- WTe2, free-standing 2D crystal: PBE0@PBE ionisation energy 5.17 eV
- ordered W0.5Mo0.5VO5, free-standing 2D crystal, +1% biaxial strain in its plane: HSEsol ionisation energy 7.63 eV
- In5GaSe6, sheet, -1.5% biaxial strain in its plane: DFT (PBEsol) (remark: doubtful) ionisation energy 6.05 eV
- ordered PtZr0.5Ti0.5S4, free-standing 2D crystal: HSEsol ionisation energy 6.51 eV